With SevenNet-l3i5 (machine-learned potential), we obtain for RhCoAl$_{2}$ (P4/mmm, no. 123) an elastic constant C44 of 94.58 GPa, a Poisson's ratio (Hill average) of 0.336, a longitudinal speed of sound in a polycrystal of 6.421 km/s, a transverse speed of sound in a polycrystal of 3.189 km/s and an elastic Debye temperature of 456.7 K.